Simulation summary

SiSb in C2/m, #12 by r²SCAN+D4 => shear modulus 19 GPa, tensile modulus 46 GPa
YBiO3 in R3c by r²SCANh, of the electrons alone, at long wavelengths => birefringence Δn 0.030, index of refraction 2.128